| compound | system | functional | remark | log10 of the thermal desorption rate constant k_des in s⁻¹ at 200 °C | log10 of the thermal desorption rate constant k_des in s⁻¹ at 300 °C | log10 of the thermal desorption rate constant k_des in s⁻¹ at 400 °C |
|---|---|---|---|---|---|---|
| CH3Br/t-MoSi2(112) (Si-terminated) | - | detailed balance with unit sticking on rev-vdW-DF2 | this method missed its lab check on binding energies | 10.6 | 11.2 | 11.6 |
| Al(C2H5)F2 adsorbed on the (110) facet of Al3Ta with Al as the terminating layer | - | detailed balance with unit sticking on RPBE//rev-vdW-DF2 | the same calculation in rev-vdW-DF2 missed its lab check on binding energies | 4.3 | 6.7 | 8.3 |
| cymene adsorbed on Ru(10-15) | cymene: p-cymene | detailed balance with unit sticking on optB88-vdW//rev-vdW-DF2 | the same calculation in rev-vdW-DF2 missed its lab check on binding energies | -9.9 | -4.7 | -1.2 |
| Al(CH3CH(CH2)CH3)2(CH3) adsorbed on Al-terminated Al3Ti(110) | - | detailed balance with unit sticking on optB88-vdW//rev-vdW-DF2 | the same calculation in rev-vdW-DF2 missed its lab check on binding energies; some starts fell apart, so it may be short-lived | 8.3 | 10.2 | 11.5 |